Calculated properties

Ni8P(101) slab (I4/mmm), 9.4 Å thick layer by DFT-r2SCAN => theoretical E_gap 0.00 eV
HfTiGe (I4/mmm), (001) surface, 14.7 Å film by DFT-HSE06 => theoretical E_gap 0.00 eV
Ir2Rh (Immm) by optB86b-vdW => theoretical E_gap 0.00 eV
CoB (I41/amd) by SOGGA => theoretical E_gap 0.00 eV [experimental value: CoB (Pnma): band gap = 0 eV (a metal, no gap)]